First-principles data

* holmium-doped Hf0.5Zr0.5O2 in the polar Pca2_1 phase, Ho on 12.5% of cation sites with compensating V_O on 3.12% of O sites, stress-free, one quasi-random Hf14Zr14Ho4O62 cell, single domain, axis 1 the long one and 3 along the polarization as counted from fluorite: r2SCAN+rVV10 (remark: functionals disagree widely) piezoelectric tensor component e33 at fixed internal coordinates 0.50 C/m², e33 (internal-strain contribution) -1.24 C/m²
* praseodymium-doped Hf0.5Zr0.5O2 in the polar Pca2_1 phase, Pr on 6.25% of cation sites with compensating V_O on 1.56% of O sites, stress-free, one quasi-random Hf15Zr15Pr2O63 cell, single domain, axis 1 the long one and 3 along the polarization as counted from fluorite: r2SCAN+rVV10 piezoelectric tensor component e33 at fixed internal coordinates 0.60 C/m², e33 (internal-strain contribution) -2.19 C/m², clamped-ion elastic constant C33 423 GPa